{"formula": "C₄H₁₈Cl₆Hg₃N₂O₂S₂", "sg": "P1̄, No. 2", "xc": "r²SCAN+rVV10", "average QTAIM atomic volume of Cl [Å³]": 29.7}
{"formula": "EuB₂O₄ (europium(II) metaborate)", "sg": "Pbcn, No. 60", "xc": "DFT (r2SCAN)", "compression modulus [GPa]": 77}
{"formula": "PdAl4Si", "sg": "I41/amd", "xc": "DFT (r2SCAN)", "Pd 4d electron count per atom (filled states)": 9.3, "barycentre of the filled part of the Pd 4d band referenced to the Fermi energy [eV]": -4.88, "Al 3p electron count per atom (filled states)": 2.0, "barycentre of the filled part of the Al 3p band referenced to the Fermi energy [eV]": -4.22, "Si 3p electron count per atom (filled states)": 3.2, "barycentre of the filled part of the Si 3p band referenced to the Fermi energy [eV]": -4.30}
{"formula": "Ca3NiSi3", "sg": "C2/m", "xc": "DFT (r2SCAN)", "rigidity modulus [GPa]": 29.4, "modulus of elasticity [GPa]": 74.8, "Poisson's ratio (μ)": 0.27, "volumetric mass density [g cm⁻³]": 2.98, "bulk modulus B [GPa]": 48.9, "universal anisotropy": 2.6}
{"formula": "C₆H₁₀MnN₈O", "sg": "P1̄, No. 2", "xc": "r²SCAN+rVV10", "N 2p electron count per atom (filled states)": 3.3, "occupied N 2p band center relative to the valence band maximum [eV]": -5.62, "H 1s electron count per atom (filled states)": 0.6, "occupied H 1s band center relative to the valence band maximum [eV]": -6.83}
{"formula": "IrMg₂Pt", "sg": "P4/mmm, No. 123", "xc": "DFT (r2SCAN)", "real permittivity ε′ at 633 nm": -11, "optical dielectric constant (imaginary part, 633 nm)": 20}
{"formula": "K3MnO3", "sg": "P21/c", "xc": "hybrid DFT (HSE06)", "computed energy band gap [eV]": 3.16}
{"formula": "Mg₂Sn₄Sr₃", "sg": "C2/m, No. 12", "xc": "DFT (r2SCAN)", "elastic tensor component C46 [GPa]": -0.6}
{"formula": "OsSbSe", "sg": "P2₁/c, No. 14", "xc": "hybrid DFT (HSE06)", "computed energy band gap [eV]": 1.79}
{"formula": "Hf2I3Br3", "sg": "P-62m", "xc": "r²SCAN+rVV10", "NN Hf–Br separation [angstrom]": 2.70, "NN Hf–I separation [angstrom]": 2.86}
{"formula": "Ge₂O₇ThYb", "sg": "C2, No. 5", "xc": "DFT (r2SCAN)", "optical absorption per unit volume of a small spherical particle in water between 400 and 700 nm [μm²/μm³]": 3.9, "optical absorption per unit volume of a small spherical particle in water between 700 and 1350 nm [μm²/μm³]": 4.8}
{"formula": "Ca2Au7Sn", "sg": "P-4m2", "xc": "DFT (r2SCAN)", "N_3d(EF) of Ca in states/(eV·Ca atom)": 0.26, "N_5d(EF) of Au in states/(eV·Au atom)": 0.070, "N_5s(EF) of Sn in states/(eV·Sn atom)": 0.074, "N_5p(EF) of Sn in states/(eV·Sn atom)": 0.54}
{"formula": "FeSc₅", "sg": "C2/m, No. 12", "xc": "DFT (r2SCAN)", "elastic tensor component C44 [GPa]": 34.7, "elastic tensor component C55 [GPa]": 34.9, "elastic tensor component C66 [GPa]": 32.4, "elastic tensor component C15 [GPa]": -4.2, "elastic tensor component C25 [GPa]": -10.2, "elastic tensor component C35 [GPa]": 11.0}
{"formula": "Ca(NH3)(H5BN)2", "sg": "P21/c", "xc": "r²SCAN+rVV10", "E_form [eV atom⁻¹]": -0.48}
{"formula": "Au₆CaSn₂", "sg": "P4/mmm, No. 123", "xc": "DFT (r2SCAN)", "real permittivity ε′ at 633 nm": -1.7, "optical dielectric constant (imaginary part, 633 nm)": 24}
{"formula": "Lu₅Pd₂Sb", "sg": "I4/mcm, No. 140", "xc": "DFT (r2SCAN)", "Lu 5d electron count per atom (filled states)": 2.1, "barycentre of the filled part of the Lu 5d band referenced to the Fermi energy [eV]": -2.20, "Lu 4f electron count per atom (filled states)": 14, "barycentre of the filled part of the Lu 4f band referenced to the Fermi energy [eV]": -5.31, "Pd 4d electron count per atom (filled states)": 9.2, "barycentre of the filled part of the Pd 4d band referenced to the Fermi energy [eV]": -3.79}